Compound  Symmetry  System  Theory  Remark  Result  measured
HfBi2BaO6  R3  -  GGA-PBEsol  -  frequency of the lowest Γ-point optical mode (negative values denote imaginary frequencies) 83.25 cm-1; average electronic part of the relative permittivity 5.866; orientationally averaged refractive index in the long-wavelength limit 2.422; birefringence (ne − no) -0.088  -
Pt4MgCa2Ge3  P-4m2  -1% equibiaxial strain in (110)  AM05  -  density of electronic states g(E) within roughly 0.2 eV on either side of the Fermi level 0.531 states/eV per atom  -
Sb  Im-3m  at 1 GPa  HSEsol  -  theoretical VBM–CBM gap 0.0 eV  Sb (amorphous) at ambient pressure: band gap 0.1 eV
Ni3S4  C2/m  same cell size and shape as Ni3Se4  r²SCAN  -  theoretical VBM–CBM gap 0.0 eV  -
Ni3MnS4  P-43m  -  LAK  -  atomic volume 18 A^3/atom  -
Os4O5  Cmcm  same cell size and shape as Fe4O5  r²SCAN  -  mean NN distance 1.908 Å; mean Os-site bond distance (CN = 6) 2.151 Å  -
RbCsO2  C2  C2 chemical order, 62% hetero-pairs  GGA-PBEsol  -  electron effective mass 1.03 mₑ  -
Ti2CoTe4  C2/m  -  vdW-DF-C09  -  atomic volume 22 A^3/atom  -
ZnMg2BN3  P63/mmc  -  MN12-L  -  hole effective mass mh* harmonically averaged over directions 0.399 mₑ  -
epsilon-SnAg3  -  -2% equibiaxial strain in (100)  HSE  -  density of electronic states g(E) within roughly 0.2 eV on either side of the Fermi level 0.206 states/eV per atom; E_strained − E_unstrained 7.321 meV atom⁻¹; mean in-plane stress σ∥ (positive = tensile) -3.053 GPa  -
NbHfPb2O6  Fm-3m  -  r²SCAN  -  D_calc 9.444 g cm⁻³; mean NN distance 2.199 Å; cell parameter a 8.193 Å; shortest interatomic distance involving Pb 2.897 Å  -
ULi6O6  R-3m  +2% equibiaxial strain in (0001)  DSH  -  theoretical minimum vertical band gap 6.478 eV  -
AsS2  C2/m  -  MGGAC  -  theoretical minimum vertical band gap 2.058 eV  -
TiMoCo5Pt  Pmm2  -  GGA-PBEsol  without LO-TO splitting  highest optical phonon frequency at Γ 281 cm-1  -
Pb4SbBr5  C2/m  -  r²SCAN  -  enthalpy of formation -0.9 eV per atom  -
ZnSnEu3Te5  R3m  under an applied pressure of 2 GPa  GGA-PBEsol  -  density of electronic states g(E) within roughly 0.2 eV on either side of the Fermi level 1.184 states/eV per atom; near-EF spin polarization 92.10 %; largest atomic spin magnetic moment 6.831 μ_B  -
In2CuNaSe4  Fmm2  -  PBEsol+D3(BJ)  -  atomic volume 26 A^3/atom  -
In3GaP2As2  Cmm2  -  r²SCAN  -  atomic volume 26 A^3/atom  -
LiAgAlGaS4  I-4  -  PET-OMat-S (machine-learned potential)  -  Hill-averaged shear modulus GH 21.47 GPa; VRH Young's modulus 56.57 GPa; elastic modulus C11 71.36 GPa; elastic modulus C12 39.21 GPa; elastic modulus C13 44.14 GPa; elastic modulus C33 67.64 GPa  -
AuAgEu2As2  P-6m2  uniaxial [1-100] strain of +3%  MACE-MPA-0 (machine-learned potential)  -  atomic volume 24 A^3/atom  -
K2InBiCl6  R3  -  r²SCAN  -  electron effective mass 0.99 mₑ  -
C12H4N4S3  Pna21  under an applied pressure of 3 GPa  r2SCAN+D3(BJ)  -  frequency of the lowest Γ-point optical mode (negative values denote imaginary frequencies) 29.44 cm-1  -
Al2Ag2Y  I4/mmm  -  DFT-LDA  -  density of electronic states g(E) within roughly 0.2 eV on either side of the Fermi level 0.526 states/eV per atom  -
SiF4  C2/c  -  HSE06+BSE  -  electron–hole binding energy of the lowest direct excitonic state 3.367 eV; lowest dipole-allowed exciton energy 7.982 eV; index of refraction at 589 nm (excitons included) 1.343  -